harmonic transition-state theory on RPBE//rev-vdW-DF2 predicts that the reaction Rh(CH2CHCH2)(CO)2* → Rh(CH2CCH2)(CO)2* + H* on Si-terminated MnP-type RhSi(011) (axes b < a < c) precovered with 7.6 I per nm² (1.58 nm² cell) (remark: an adsorbed state may be short-lived; may be too fast, as any rise to the separated fragments isn't counted; the reactant is unbound in this method, so this means little) has a base-10 logarithm of the forward reaction rate constant in s⁻¹ at 200 °C of -19.5, a base-10 logarithm of the forward reaction rate constant in s⁻¹ at 300 °C of -13.8 and a base-10 logarithm of the forward reaction rate constant in s⁻¹ at 400 °C of -9.8.

r2SCAN+rVV10 predicts that a C atom (bonded to H and 3 F) of intact adsorbed CHF3 on bare (0001) β-Si3N4 (coverage 0.67 × 10¹⁴ cm⁻²) (remark: the surface is metastable, as it has a lower form; at best metastable, as a reacted form is lower) has a C-H bond distance of 1.09 Å, a shortest C-F bond distance of 1.29 Å, a largest bonded C–F distance of 1.57 Å and a vertical offset Δz from the highest non-H atom of the pre-adsorption surface of 1.8 Å.

DD-r2SCAN gives the As_Ga–B_Ga pair in GaAs (gallium arsenide) (most stable geometry for each charge state) a relaxation volume ΔV_rel of the 0 charge state of -11.7 Å3, a biaxial strain coefficient of the defect formation energy ((001) plane, tensile positive), lowest value over all orientations, charge state 0 of 11 meV/%, an upper bound over defect orientations of the formation energy change per unit tensile biaxial strain in the (001) plane, defect charge 0 of 88 meV/%, a strain sensitivity of the defect formation energy under [110] uniaxial tensile stress, signed minimum over orientations (q = 0) of -59 meV/% and a highest slope of formation energy vs. tensile strain among defect orientations, uniaxial stress along [110], charge 0 of 70 meV/%.

PW6B95-D3(BJ)//ωB97X-D3(BJ) gives the reactant complex of the gas-phase ligand exchange MoCl5 + Al(C2H5)3 → Mo(C2H5)Cl4 + Al(C2H5)2Cl (doublet) (remark: not checked against measurements) a relative enthalpy at 298 K (vs. separated reactants) of -45.9 kJ mol⁻¹.

rev-vdW-DF2 predicts that the elementary step SiH2(CH3)2* + * → SiH2CH3* + CH3* on Pt(111) (remark: this method missed its lab check; the path may rise further; it probably has a faster way to split; only an estimate, as no saddle converged; a reactant or product has no intact minimum; further bonds break past the saddle) has a transition-state level on the energy profile, with the gas-phase reactant as zero of -0.15 eV.

optB88-vdW//rev-vdW-DF2 gives HCOOH on Ru(0001) with 1.3 DMBD nm⁻² preadsorbed (1.59 nm² cell, dmbd: 2,3-dimethylbutadiene) (remark: the same calculation in rev-vdW-DF2 missed its lab check on clean surfaces) an E_ad (negative = bound) of -0.79 eV.

r2SCAN+rVV10 predicts that the etch step (*O)3SiF + CF4(g) → (*O)2SiF2 + *OCF3 (CF4 breaking the Si-O back bond) on SiO2 (amorphous, F coverage 4.1 nm⁻²) (1.45 nm² slab cell, reaction at the Si with starting bonds of 1.56 Å to F and 1.61, 1.62 and 1.64 Å to O, of which the 1.64 Å one is cleaved) (remark: one patch of a glass that a learned potential made; one site of one small amorphous model; the surface is metastable, as it has a lower form) has a Si-F distance at the transition state (a bond that the reaction forms) of 1.69 Å, a O-C distance at the transition state (a bond that the reaction forms) of 2.38 Å, a scissile F–C bond length in the transition structure of 2.34 Å and a scissile Si–O bond length in the transition structure of 1.77 Å.

harmonic transition-state theory on rev-vdW-DF2 predicts that HI* → H* + I* on CoSi(100) (Co/Si-terminated) with 6.0 I/nm² preadsorbed (1.17 nm² of surface per periodic cell) (remark: this method missed its lab check on clean surfaces' barriers) has a base-10 logarithm of the forward reaction rate constant in s⁻¹ at 200 °C of 6.4, a base-10 logarithm of the forward reaction rate constant in s⁻¹ at 300 °C of 7.5, a base-10 logarithm of the forward reaction rate constant in s⁻¹ at 400 °C of 8.3, a base-10 logarithm of the per-site reverse rate constant in s⁻¹ at 300 °C and unit coverages of 7.3 and a log10 of the probability of reaction per impinging gas molecule at 300 °C, provided the layer does not block it of -4.7.

hybrid DFT (HSE06) gives a Rh_Ga center in GaN (gallium nitride) (charge 0, spin 1, about C3v symmetry, nucleus: N with 3 Ga at 1.92 to 1.95 Å and 1 Rh at 2.07 Å, 2.07 Å from the atom with the most spin, mean of 3 alike) a smallest-magnitude principal value of the ¹⁴N hyperfine tensor of 7.96 MHz, a ¹⁴N principal hyperfine coupling constant (middle by magnitude) of 10.9 MHz, an A(¹⁴N) principal value (largest in magnitude) of 19.5 MHz and a core-polarization contribution to the ¹⁴N isotropic hyperfine coupling constant of -4.24 MHz.

r2SCAN-D4//ωB97X-D3(BJ) gives gaseous Se(tBu)2 (name: bis(tert-butyl)selenium) (remark: not checked against measurements) an adiabatic ionization potential of 7.52 eV.

r2SCAN-D4//ωB97X-D3(BJ) gives gaseous W(OH) (name: hydroxotungsten) (remark: not checked against measurements; a ground state's spin is unsure; this method's vertical and adiabatic electronic energies are in an impossible order, so at least one is poor) an electron affinity (adiabatic) of 1.01 eV.

r2SCAN+rVV10 gives the intralayer interstitial Ti_i in unsupported monolayer TiS3 a stable charge state at midgap Fermi level of 1 e.

PBEsol at r2SCAN's lattice gives a vacancy of O next to interstitial H in rutile GeO2 in P42/mnm (charge +1, C2v symmetry, local vibrational mode: the highest of 3) (remark: the H fills the vacancy) a harmonic vibrational wavenumber of 1261 cm⁻¹.

PBEsol on r2SCAN geometries predicts that Fe on Al's site in AuAl2 in Fm-3m (remark: not checked against measurements) has a dissolution energy of Fe with elemental bulk Fe and Al as reference states of 1.80 eV.

r2SCAN ΔSCF predicts that a Zn atom (with a share of the trapped electrons; neighbours O at 1.95, 2.00 and 2.09 Å; nearest metal Zn at 2.59 Å; 4.69 Å from the defect) at interstitial H (charge -1; as a hydroxyl; nearest metals Zn at 2.3 Å, Zn at 2.5 Å, Zn at 2.5 Å, Zn at 2.6 Å and Ga at 2.9 Å) in amorphous oxide with a metal composition of In:Ga:Zn = 1:1:4 (remark: not checked against measurements; a learned potential made the glass; it may ionize in a larger cell; metals trap two of the electrons, and in HSE06 such forms are almost never as stable as charge +1; includes a lasting rearrangement of the glass; without the cell's charged background, about 0.2 eV higher per unit of positive charge) has a core-electron binding energy shift ΔCEBE of Zn 2p from the Zn mean in the defect-free film of -0.21 eV.

rev-vdW-DF2 predicts that the band of the antisymmetric C-H stretch of CH2 bonded to C and Ru (2 modes per cell) at the reacting site after the step Ru(dmbd)(CO)3 → Ru(dmbd)(CO)2* + CO* (dmbd = 2,3-dimethylbutadiene) on bare W(110) (1.1 nm² cell) (remark: the product may have lower forms) has a bond length averaged over the stretching bonds of 1.093 Å.

DFT (PBEsol) gives a random distribution of I on the Cu sublattice of Cu (copper) in Fm-3m (concentration of 5.8 per 100 host sites) (remark: the lattice partly rebuilt itself on relaxing; a cell changed shape, which a film might not allow; not fully relaxed) a DOS at E_F of 0.29 states/(eV atom).

r2SCAN-D4/SMD//B3LYP-D4 gives the aqueous cleavage of the Si-Si bond of SiH2-SiH2 in the ring SiH2(SiH2)4 (a cluster model of amorphous silicon) by HF (1 M etchant, +3 explicit H2O, direct reaction, no adduct formed) (remark: this method missed its lab check; the change with temperature is unreliable) a common logarithm of the transition-state theory (TST) rate per bond per second in 1 molar etchant at 80 °C of -3.7.

rev-vdW-DF2 predicts that the reaction Rh(acac)(cod)(g) + 3/4 (CH3)3CNH2(g) → Rh(s) + 15/4 CH3CHCH2(g) + 2 CH2CO(g) + 3/4 HCN(g) (acac: acetylacetonate, cod: 1,5-cyclooctadiene) (remark: this method missed its lab check, putting depositions too far uphill) has an electronic contribution to the reaction energy of 5.26 eV, a reaction Gibbs energy at 200 °C with all gaseous species at partial pressures of 1 bar of 0.36 eV, a reaction Gibbs energy at 300 °C with all gaseous species at partial pressures of 1 bar of -0.55 eV and a reaction Gibbs energy at 400 °C with all gaseous species at partial pressures of 1 bar of -1.45 eV.

DFT (r2SCAN) predicts that a Ga-site vacancy close to the interface of SiO2 on the polar GaN faces (distance from interface 1 3.3 Å, within GaN, (0001) Ga-face in contact with SiO2) (remark: one site in one model; one charge is only metastable; a broken-symmetry spin state; the same calculation in HSE06 missed its lab check) has a thermodynamic charge transition level ε(+1/0) referenced to the GaN valence band maximum of -0.02 eV.

RPBE//rev-vdW-DF2 predicts that Hf(CH3O)(MeCp)2(CH3) adsorbed on Hf/N-terminated HfN(100) (remark: the same calculation in rev-vdW-DF2 missed its lab check) has an E_ad (negative = bound) of 0.30 eV and an E_f (vs. Hf(s), CH4(g), H2O(g), H2(g)) of 13.98 eV.

LAK ΔSCF on r2SCAN geometries predicts that an O atom (neighbours Ga at 1.83 Å (which has 4 O), Ga at 1.86 Å (4 O), In at 2.27 Å (5 O); 3.31 Å from the defect) at an O vacancy (charge 0; the missing O was bonded to 3 Ga; nearest metals Ga at 1.7 Å, Ga at 2.2 Å, Ga at 2.2 Å, Ga at 3.4 Å and Ga at 3.5 Å) in a-InGaO (In:Ga = 1:5) (remark: not checked against measurements; a learned potential made the glass; includes a lasting rearrangement of the glass) has a core-electron binding energy shift ΔCEBE of O 1s from the O mean in the defect-free film of 0.27 eV.

DD-PBE0 on HSE06 geometries predicts that the La_Hf–Cu_i pair in monoclinic hafnium oxide (charge -1, spin 1/2, about C1 symmetry, nucleus: O with 4 Hf at 2.10 to 2.26 Å, 2.88 Å from the atom with the most spin) (remark: this charge is never the stable one) has an isotropic hyperfine interaction with the oxygen-17 nucleus of -15.5 MHz, an anisotropic part b of the ¹⁷O hyperfine interaction (A∥ = a_iso + 2b) of -7.61 MHz, a ¹⁷O quadrupolar coupling constant C_Q of -0.65 MHz and a Voronoi atomic spin population ρ of 0.068 electrons.

r2SCAN molecular dynamics predicts that one impact of a neutral 25 eV Ar atom on Si(111), with one H on each top Si atom, after 5.2 exchanges per nm² of H for F (incident along the normal, aimed at a point 0.1 Å from the highest Si atom, on a line that passes 0.10 Å from H 1.5 Å above the top and 0.10 Å from Si at the top, slab at 0 K, depths below the host's highest atom, negative above it) (remark: one trajectory, not a mean) has a slab kinetic energy at 35.3 fs of 8.95 eV, a slab kinetic energy at 46.9 fs of 12.15 eV, a slab kinetic energy at 114.7 fs of 3.79 eV, a slab kinetic energy at 195.7 fs of 2.79 eV, a slab kinetic energy at 249.7 fs of 2.78 eV and a slab kinetic energy at 291.7 fs of 2.52 eV.

LAK on r2SCAN geometries gives an O atom (bonded to 2 Ga and 1 Zn; 3.24 Å from the defect) at an O vacancy (charge +2; the missing O was bonded to 2 Ga and 2 Zn; nearest metals Ga at 1.9 Å, Zn at 2.2 Å, Zn at 2.3 Å, Ga at 3.3 Å and Zn at 3.6 Å) in a-GaZnO (Ga:Zn = 1:1) (remark: such values missed their lab check; a learned potential made the glass; includes a lasting rearrangement of the glass) an electric quadrupole coupling constant C_Q of the O-17 nucleus of 5.05 MHz.

hybrid DFT (HSE06) gives near-interfacial H_i defect in an a-ZrO2/a-Al2O3 stack (depth of 1.9 Å in amorphous ZrO2 from interface 2, 1 O neighbor(s) in charge state +1, 2 Zr neighbor(s) in charge state -1) (remark: one site in one model; a metastable level; the H stays a proton, with its electrons on the stack's own atoms; this method missed its lab check) a 0/-1 trap level above the valence band edge of amorphous ZrO2 of 3.55 eV, a CTL (0/-1) depth below the a-ZrO2 CBM of 1.51 eV, a 0/-1 trap level above the valence band edge of amorphous Al2O3 of 3.16 eV and a CTL (0/-1) depth below the a-Al2O3 CBM of 2.27 eV.

harmonic transition-state theory on optB88-vdW//rev-vdW-DF2 gives the reaction Ti(CH3)Cl3* → TiCl3* + CH3* on Al-terminated γ-TiAl(110) precovered with 6.6 C2H5 per nm² (1.37 nm² of surface per periodic cell) (remark: the same calculation in rev-vdW-DF2 missed its lab check on clean surfaces' barriers; the barrier may be far too high, as the path may not begin at the reactant's lowest pose; the surface itself rearranges; the layer rearranges into a higher form than its reference, and a lower one may exist; may include a further rebuilding of the surface; may be too fast, as any rise to the separated fragments isn't counted) a log10 of the probability of reaction per impinging gas molecule at 300 °C, provided the layer does not block it of -30.1.

B3LYP-D4/C-PCM gives intermediate 1 in the cleavage of the Si-Si bond of Si(SiH3)3-SiH3, a cluster model of silicon, by OH⁻ in water (3 further explicit waters, etchant at 1 mol/L, associative path; at this point: adduct) a distance between the central Si and the leaving Si of 2.823 Å, a length of the new Si-O bond of 1.812 Å and a ∠(new bond, bond to LG) of 178 °.

rev-vdW-DF2 predicts that the transition state for diffusion of O into the Ni-terminated δ-Ni2Si(100) surface (axis setting b < a < c, 1.9 O atoms nm⁻², between the lowest minima in the 0–2.15 Å and 2.15–4.3 Å depth windows) has a height h of O above the top atoms of the bare surface of -3.53 Å, a shortest O–Si distance of 1.65 Å, a shortest O–Ni distance of 1.89 Å and a net charge on oxygen (Bader partitioning) of -1.33 e.

RPBE//rev-vdW-DF2 gives N2O(ads) → NO(ads) + N(ads) on Ir(111) with 1.9 nm⁻² of preadsorbed hexafluoroacetylacetonate (1.61 nm² cell, hfac: hexafluoroacetylacetonate) (remark: the barrier may be far too high, as the top wasn't joined to the reactant; no saddle, as the path falls straight to the products; the reactant is unbound in this method, so this means little; the top lies below the separated reactants or products) a maximum energy along the proposed reaction path, relative to the adsorbed reactant of -0.16 eV.

LAK on r2SCAN geometries gives an O atom (bonded to 1 In, 1 Ga and 1 Zn at 1.90 to 2.10 Å) in amorphous oxide with a metal composition of In:Ga:Zn = 1:2:1 (undefected host, quenched structure no. 5) (remark: such values missed their lab check; a learned potential made the glass) an electric quadrupole coupling constant C_Q of the O-17 nucleus of 4.35 MHz.

r2SCAN+rVV10 on rescaled r2SCAN geometries gives H at a vacancy trap on the Ti sublattice of Ti3SiC2 (titanium silicon carbide) in P6_3/mmc (lowest of the inequivalent Ti sites, H coordinated by 3 Ti, one Si atom relocated from its own site to an Ti site, vacancy formation included, H from H2 gas, removed Ti referenced to the pure element) (remark: not checked against measurements) a heat of solution without zero-point correction of 4.08 eV and a solution energy with zero-point vibrational energy (ZPVE) evaluated at the r2SCAN level of 4.15 eV.